Computed values

formula & method & valence offset (film less substrate) [eV] & conduction offset (film less substrate) [eV] \\
\hline
SiC(110) (F-43m)/AlTaO$_4$(010) (Pbcn) & r2SCAN+rVV10 with HSE06 band edges & 2.92 & 0.157 \\